Simulation summary

Si monovacancy in the vicinity of the Si0.5Ge0.5(001)/SiO2 interface with Si0.5Ge0.5 biaxially strained to the Si lattice parameter, 2.2 Å into the Si0.5Ge0.5 from interface 1, at a site bonded to 2 Ge + 2 Si | TASK (remark: one site in one model; the same calculation in HSE06 missed its lab check) | trap energy ET − EV for the -1/-2 transition, with respect to the Si0.5Ge0.5 valence band 0.54 eV
Ge vacancy near the interface of HfO2/SiO2 on Si0.5Ge0.5(001) pseudomorphically strained to Si, 1.7 Å into the Si0.5Ge0.5 from interface 1, the upper (001) face of Si0.5Ge0.5 against SiO2, at a site bonded to 4 Si | DFT-r2SCAN (remark: one site in one model; includes a wider rearrangement of the stack; the same calculation in HSE06 missed its lab check) | trap energy ET − EV for the 0/-1 transition, with respect to the Si0.5Ge0.5 valence band 0.00 eV